First-principles data

1. CdI2-type VTe2, biaxially strained by -1.5% in the (0001) plane: LDA+SOC calculated band-gap energy 0.00 eV
2. cubic In1 Pa1 Ru2 (Fm-3m), biaxially strained by -0.8% in the (001) plane: rVV10 calculated band-gap energy 0.00 eV
3. cubic Pt4 Sn1 U1 (F-43m): HSE06 calculated band-gap energy 0.00 eV
4. tetragonal Co1 Ga4 Mn3 (P4/mmm), fixed Mn3CoAl4 cell: PBEsol calculated band-gap energy 0.00 eV
5. rhombohedral Cl3 Ni1 (R-3c): HSE06 calculated band-gap energy 0.00 eV
6. tetragonal Co1 Hf4 Zr1 (P4/mmm), fixed ZrTi4Co cell: TM calculated band-gap energy 0.00 eV
7. rhombohedral Ir1 La6 O12 (R-3): r2SCAN calculated band-gap energy 1.10 eV
8. trigonal S4 Te2 Ti3 (P-3m1), biaxially strained by -2.25% in the (0001) plane: rev-vdW-DF2 calculated band-gap energy 0.00 eV
9. ordered SnSe0.5Te0.5, two-dimensional structure, isotropic in-plane strain of +1.2%: HSE12 calculated band-gap energy 1.10 eV
10. rhombohedral Ca1 Se5 Sn4 (R-3m), +2.4% [0001]/[11-20] shear strain: HSE06 calculated band-gap energy 0.22 eV
11. monoclinic C6H3Cl3 (C2/c), biaxially strained by -1.6% in the (001) plane: HSE06+D3 calculated band-gap energy 4.83 eV
12. In4Al2P3Sb2As (R3): evGW@r2SCAN calculated band-gap energy 0.51 eV